Ge3PbC4 (Pm); GFN1-xTB (tight binding); lowest optical phonon frequency at Γ (imaginary shown as negative) 37.87 1/cm
Al2Ir (Fm-3m), -1% uniaxial deformation along [111]; CHGNet 0.3.0 (machine-learned potential); cell volume per atom 17.2 A^3/atom
Ba3ScAlO6 (Cmmm); SevenNet-l3i5 (machine-learned potential); ΔH_f -2.90 eV atom⁻¹
OsN3O3Br (P63mc); EV93 (remark: doubtful); hole effective mass (harmonic mean over directions) 3.499 m_0
PtCo5MoTa (P1); EAM (force field); cell volume per atom 12.7 A^3/atom
Lu2GeSe (R-3m), in the unit cell of Lu2SiSe; PBEsol; bulk modulus B 79 GPa
KCs2SbF6 (Fm-3m); r2SCAN-L; cell volume per atom 21.1 A^3/atom
PbBa2Te3 (P-3m1), +2% biaxial strain parallel to (0001), zero out-of-plane strain; HSE06; calculated direct band gap 2.207 eV; hole effective mass (harmonic mean over directions) 0.651 m_0; total energy per atom referenced to zero strain 6.826 meV per atom; ⟨σ_∥⟩ (tension positive) 1.361 GPa
cubic perovskite thallium manganese trichloride (Pm-3m); HSE06; net magnetic moment μ 0.00 μB/atom
Ga2MgSSe3 (P1), +2% [001] uniaxial strain, lateral dimensions fixed; r2SCANh; calculated band gap 3.06 eV
AuAg5La4 (Amm2); r2SCAN; calculated band gap 0.00 eV
CuSbAs2 (I-42d), biaxially strained by +3% in the (001) plane; PBEsol; calculated band gap 0.00 eV